Computed values

- gaseous germanium tetraiodide (GeI4), I atom (bonded to Ge; one of 4 alike), isolated molecule: r²SCAN+rVV10 I–Ge bond length 2.51 Å